| Crystal | Space group | Method | Result |
|---|---|---|---|
| LiAgMoO4 | I-4 | r²SCAN | lowest optical phonon at the zone centre (negative if imaginary) 72.93 cm⁻¹; mean electronic relative permittivity 3.312; long-wavelength refractive index (mean over directions) 1.820; birefringence (extraordinary less ordinary index) 0.110 |
| V2AlZn5 | C222 | MACE-MPA-0 (machine-learned potential) | shear modulus (Hill average) 35.31 GPa; Young's modulus (Hill average) 95.27 GPa; highest zone-centre vibration of the computed cell 253.5 cm⁻¹; Poisson's ratio (Hill average) 0.349; longitudinal speed of sound in a polycrystal 4.830 km/s; transverse speed of sound in a polycrystal 2.326 km/s |